Simulation summary

compound & system & theory & remark & result \\
\hline
bare Pt(111) surface & N atom (in H3N2; bonded to 2 H and N, and to Pt of the surface) of the adsorbed product of the step N2H4 → NHNH2* + H* (N2H4 dissociates at a bond to H), at a coverage of 0.94/nm² & PBEsol ΔSCF on r2SCAN+rVV10 geometries & not checked against measurements; the program warned about the relaxation's electronic state; the product may have lower forms & N 1s CLS (reference: N bonded to 2 H and N in N₂H₄ gas, adsorbate-free surface WF added) 0.53 eV \\
fluorinated alpha-Al₂O₃(0001), 15.3 F/nm² & ligand transfer F* + SiCl4 → Cl* + SiFCl3, which hands Cl to a top Al atom (originally bonded to 3 O and 3 F; already with 2 Cl in place of as many F), in-plane supercell area: 1.37 nm2 & ωB97M-V//r2SCAN+rVV10 & not checked against measurements; a surface atom is also pulled from its site; the product has a lower form & ΔEr from isolated reactants to desorbed products 2.08 eV; desorption energy of the volatile product 0.86 eV \\